Calculated properties

[hybrid DFT (HSE06)] TaCoNiSi₃ in R3m, (112̄0)-oriented surface, slab thickness = 3.9 Å (remark: doubtful: it includes the strain energy of another functional's geometry): surface energy = 2.1 J/m²
[PET-OMat-S (machine-learned potential)] V₂FeGa in Ama2: bulk modulus = 169 GPa
[DFT (r2SCAN)] InS in Pnnm, yttrium replacing indium, 1-in-16 replacement: substitution energy = -2.2 eV
[HSEsol+SOC] Sc₂HfCu in P4/mmm, (110)-oriented surface, slab thickness = 4.4 Å: theoretical band gap = 0.0 eV
[r²SCAN+SOC] A15 Cr₃Ge, platinum replacing germanium, 1-in-8 replacement: substitution energy = 0.5 eV
[GAM] Cd2Hg3Zn3Te8 in P-4, Al substituting for Zn (site 2 of 2), 1 in 6 (remark: doubtful): substitution energy = 1.1 eV
[DFT (r2SCAN)] MgCd₄Hg₃S₈ in P3m1: lattice constant a = 4.159 Å, lattice constant c = 27.03 Å
[rSCAN] CsRbK2Na4Se4 in I4mm: electron effective mass = 0.27 electron masses
[optB88-vdW] TaMoS₄ in P6̄m2: density of states within about 0.4 eV of the Fermi level = 0.354 states/eV per atom
[hybrid DFT (HSE06)] HfZr₄Zn₅ in P4/mmm, tantalum replacing hafnium, 1-in-4 replacement: theoretical gap between filled and empty levels = 0.000 eV
[rMS-RPBEl] Nb, (001) film, thickness of about 14 Å, with substitution of the outermost Nb by Mo: density of states within about 0.2 eV of the Fermi level = 0.777 states/eV per atom
[PBEsol+DMFT] Ni2CuIn2 in P-3m1, Co substituting for Cu, 1 in 6: largest lasting moment of a d shell in the paramagnet = 1.630 μB, largest instantaneous moment of a d shell = 1.857 μB